Calculated properties

We ran DFT (r2SCAN) on a neutral Mg vacancy in Mg2Sc3Ni3 (P63/mcm) (32-atom cell) and found that its mean outward shift of the defect site's first shell of neighbours is 0.036 Å and its largest shift of a host atom is 0.216 Å.
We ran DFT (r2SCAN) on neutral V_Ti in TiPd3 (I4/mmm) (32-atom cell) and found that its mean outward shift of the defect site's first shell of neighbours is 0.002 Å and its largest shift of a host atom is 0.015 Å.